the aqueous equilibrium [Ga(H2O)6]³⁺ + C10H8N2 ⇌ [Ga(C10H8N2)(H2O)4]³⁺ + 2 H2O, ligand, in any protonation state: 2,2′-bipyridine | PBE0-D3(BJ)/SMD//B3LYP-D4 with 12 explicit outer waters (remark: the same calculation in ωB97M-V/SMD missed its lab check; the method's mean absolute error on like measurements is 3.3 log units) | log stability constant (log₁₀ K) at 25 °C: 10.5
the aqueous equilibrium [Mo(H2O)6]³⁺ + C2H3O2⁻ ⇌ [Mo(C2H3O2)(H2O)5]²⁺ + H2O, ligand, in any protonation state: acetate | ωB97M-V/SMD//B3LYP-D4 with 12 explicit outer waters (remark: this method missed its lab check; the method's mean absolute error on like measurements is 2.5 log units) | log stability constant (log₁₀ K) at 25 °C: 6.6 | standard free energy of reaction (ΔG°_r, 25 °C): -37.8 kJ mol⁻¹
aqueous equilibrium [Sc(H2O)7]³⁺ + Cl⁻ ⇌ [ScCl(H2O)5]²⁺ + 2 H2O | ωB97M-V/SMD//B3LYP-D4 with 12 explicit outer waters (remark: this method missed its lab check; the method's mean absolute error on like measurements is 2.5 log units) | log stability constant (log₁₀ K) at 25 °C: -2.4 | standard free energy of reaction (ΔG°_r, 25 °C): 13.7 kJ mol⁻¹
C2H3N3 binding to [Pd(C2H3N3)(H2O)3]²⁺ in water (giving [Pd(C2H3N3)2(H2O)2]²⁺ + H2O), ligand, in any protonation state: 1,2,4-triazole | LC-ωPBE-D3(BJ)/SMD//B3LYP-D4 with no outer waters (remark: the same calculation in ωB97M-V/SMD missed its lab check; the method's mean absolute error on like measurements is 10.4 log units) | log stability constant (log₁₀ K) at 25 °C: 9.9
the aqueous equilibrium [Sc(H2O)7]³⁺ + C6H4O2²⁻ ⇌ [Sc(C6H4O2)(H2O)4]⁺ + 3 H2O, ligand, in any protonation state: catecholate | PBE0-D3(BJ)/SMD//B3LYP-D4 with 12 explicit outer waters (remark: the same calculation in ωB97M-V/SMD missed its lab check; the method's mean absolute error on like measurements is 3.3 log units) | log stability constant (log₁₀ K) at 25 °C: 23.4
the aqueous equilibrium [Y(C3H2O4)(H2O)5]⁺ + C3H2O4²⁻ ⇌ [Y(C3H2O4)2(H2O)5]⁻, ligand, in any protonation state: malonate | ωB97M-V/C-PCM//B3LYP-D4 with no outer waters (remark: the same calculation in ωB97M-V/SMD missed its lab check) | log stability constant (log₁₀ K) at 25 °C: 19.2
reaction [Ca(H2O)8]²⁺ + SO4²⁻ ⇌ [Ca(SO4)(H2O)7] + H2O in aqueous solution, ligand, in any protonation state: sulfate | r2SCAN-D4/SMD//B3LYP-D4 with 12 explicit outer waters (remark: the same calculation in ωB97M-V/SMD missed its lab check; the method's mean absolute error on like measurements is 2.9 log units) | log stability constant (log₁₀ K) at 25 °C: 4.7
the aqueous equilibrium [La(C6H4O2)(H2O)6]⁺ + C6H4O2²⁻ ⇌ [La(C6H4O2)2(H2O)5]⁻ + H2O, ligand, in any protonation state: catecholate | PBE0-D3(BJ)/SMD//B3LYP-D4 with 12 explicit outer waters (remark: the same calculation in ωB97M-V/SMD missed its lab check; the method's mean absolute error on like measurements is 3.3 log units) | log stability constant (log₁₀ K) at 25 °C: 6.5